{"compound": "Au3 Bi1 In1", "space_group": "No. 156", "system": "+3% biaxial strain in the (0001) plane", "method": "LAK", "density of electronic states g(E) within roughly 0.2 eV on either side of the Fermi level [states/eV per atom]": 0.322}
{"compound": "Cu1 Hg6", "space_group": "No. 166", "method": "AM05", "density of electronic states g(E) within roughly 0.2 eV on either side of the Fermi level [states/eV per atom]": 0.286}
{"compound": "D03-ordered triiron aluminide", "system": "-1% biaxial strain in the (111) plane", "method": "SCAN+rVV10", "density of electronic states g(E) within roughly 0.2 eV on either side of the Fermi level [states/eV per atom]": 0.964, "⟨vF⟩ [10⁵ m/s]": 2.883, "spin polarization ratio near the Fermi energy [%]": -62.88, "max. atomic spin moment ms [Bohr magnetons]": 2.512, "lab value": "unstrained Fe3Al (D03, Fm-3m): ordered moment = 2.14 μB (for Fe, the other Fe site, not Fe1)"}
{"compound": "Co2 Pd1", "space_group": "No. 164", "method": "LDA", "density of electronic states g(E) within roughly 0.2 eV on either side of the Fermi level [states/eV per atom]": 0.863, "⟨vF⟩ [10⁵ m/s]": 3.764, "spin polarization ratio near the Fermi energy [%]": -58.47, "max. atomic spin moment ms [Bohr magnetons]": 1.736}
{"compound": "Pd4AuIn", "space_group": "C2/m", "system": "+1.6% biaxial strain in the (001) plane", "method": "LDA", "density of electronic states g(E) within roughly 0.2 eV on either side of the Fermi level [states/eV per atom]": 0.491}
{"compound": "Hf2 S3", "space_group": "No. 12", "method": "optPBE-vdW", "density of electronic states g(E) within roughly 0.2 eV on either side of the Fermi level [states/eV per atom]": 0.427}
{"compound": "Hf5 Rh1 Ru4", "space_group": "No. 123", "system": "+2% biaxial strain in the (001) plane", "method": "mBEEF", "remark": "doubtful", "density of electronic states g(E) within roughly 0.2 eV on either side of the Fermi level [states/eV per atom]": 0.354}
{"compound": "tetragonal SrCuO2", "system": "-3.6% biaxial strain in the (100) plane, other dimensions held", "method": "LAK", "density of electronic states g(E) within roughly 0.2 eV on either side of the Fermi level [states/eV per atom]": 0.168, "⟨vF⟩ [10⁵ m/s]": 7.002}
{"compound": "Co5 Mo2 Ru1", "space_group": "No. 38", "method": "r2SCAN", "remark": "doubtful: a missing or small moment may come from starting with too little spin, or none", "density of electronic states g(E) within roughly 0.2 eV on either side of the Fermi level [states/eV per atom]": 0.884}
{"compound": "LaPdCuLi", "space_group": "R3m", "method": "vdW-DF2", "density of electronic states g(E) within roughly 0.2 eV on either side of the Fermi level [states/eV per atom]": 0.495, "⟨vF⟩ [10⁵ m/s]": 4.298}
{"compound": "Au7Ni2", "space_group": "P-31m", "system": "-1.5% uniaxial strain along [1-100]", "method": "HSEsol+SOC", "density of electronic states g(E) within roughly 0.2 eV on either side of the Fermi level [states/eV per atom]": 0.389}
{"compound": "Nb1 Ni3", "space_group": "No. 59", "system": "+2.25% shear strain between [010] and [100]", "method": "LDA", "density of electronic states g(E) within roughly 0.2 eV on either side of the Fermi level [states/eV per atom]": 0.646}
{"compound": "Bi3 Ga2 In3 P2", "space_group": "No. 160", "method": "r2SCAN", "density of electronic states g(E) within roughly 0.2 eV on either side of the Fermi level [states/eV per atom]": 0.116}
{"compound": "Cu5 In1 Zn4", "space_group": "No. 123", "system": "+0.8% uniaxial strain along [110]", "method": "PBEsol", "density of electronic states g(E) within roughly 0.2 eV on either side of the Fermi level [states/eV per atom]": 0.232, "strain-induced change in total energy [meV per atom]": 0.375, "σ_uniaxial (tensile > 0) [GPa]": 0.727}
{"compound": "Os2 Sc1", "space_group": "No. 227", "method": "PBEsol", "density of electronic states g(E) within roughly 0.2 eV on either side of the Fermi level [states/eV per atom]": 0.970, "shear modulus (VRH average) [GPa]": 48.85, "isotropic Young's modulus in the Voigt–Reuss–Hill (VRH) scheme [GPa]": 137.6, "elastic stiffness coefficient c11 [GPa]": 275.7, "elastic stiffness coefficient c12 [GPa]": 238.8, "elastic stiffness coefficient c44 [GPa]": 91.57}
{"compound": "Al2 Cr1 Nb3 Si2", "space_group": "No. 156", "method": "PBEsol", "density of electronic states g(E) within roughly 0.2 eV on either side of the Fermi level [states/eV per atom]": 0.639, "shear modulus (VRH average) [GPa]": 56.61, "isotropic Young's modulus in the Voigt–Reuss–Hill (VRH) scheme [GPa]": 149.5, "elastic stiffness coefficient c11 [GPa]": 171.8, "elastic stiffness coefficient c12 [GPa]": 101.8, "elastic stiffness coefficient c13 [GPa]": 132.1}
{"compound": "RuCo2NiAl2", "space_group": "P3m1", "method": "GAM", "density of electronic states g(E) within roughly 0.2 eV on either side of the Fermi level [states/eV per atom]": 0.855, "spin polarization ratio near the Fermi energy [%]": -65.87, "max. atomic spin moment ms [Bohr magnetons]": 1.250}
{"compound": "Co1 Cu3 Ti4", "space_group": "No. 25", "method": "BLYP", "density of electronic states g(E) within roughly 0.2 eV on either side of the Fermi level [states/eV per atom]": 1.165, "spin polarization ratio near the Fermi energy [%]": 1.44, "max. atomic spin moment ms [Bohr magnetons]": 0.070}
{"compound": "Cu1 Ga2 S4", "space_group": "No. 164", "system": "on the lattice of CrGa2S4", "method": "LDA", "density of electronic states g(E) within roughly 0.2 eV on either side of the Fermi level [states/eV per atom]": 0.404}
{"compound": "Al3 Pt2", "space_group": "No. 164", "system": "+2.4% uniaxial strain along [0001], other dimensions held", "method": "r2SCAN", "density of electronic states g(E) within roughly 0.2 eV on either side of the Fermi level [states/eV per atom]": 0.163, "strain-induced change in total energy [meV per atom]": 8.678, "σ_uniaxial (tensile > 0) [GPa]": 7.020}
{"compound": "CuHgF5", "space_group": "C2/m", "method": "r2SCAN", "density of electronic states g(E) within roughly 0.2 eV on either side of the Fermi level [states/eV per atom]": 0.213, "spin polarization ratio near the Fermi energy [%]": 42.58, "max. atomic spin moment ms [Bohr magnetons]": 1.068}
{"compound": "B19 WIr", "system": "+3.38% shear strain between [001] and [100]", "method": "SCAN", "density of electronic states g(E) within roughly 0.2 eV on either side of the Fermi level [states/eV per atom]": 0.571, "⟨vF⟩ [10⁵ m/s]": 5.590}
{"compound": "Se4 Ti3", "space_group": "No. 12", "system": "at 6 GPa", "method": "PBEsol", "density of electronic states g(E) within roughly 0.2 eV on either side of the Fermi level [states/eV per atom]": 0.714, "max. atomic spin moment ms [Bohr magnetons]": 0.000}
{"compound": "Cu2 La2 Pb1 Sn1", "space_group": "No. 187", "system": "+1.6% biaxial strain in the (0001) plane, other dimensions held", "method": "r2SCAN", "density of electronic states g(E) within roughly 0.2 eV on either side of the Fermi level [states/eV per atom]": 0.223, "strain-induced change in total energy [meV per atom]": 7.038, "direction-averaged in-plane stress σip (positive for tension) [GPa]": 2.954}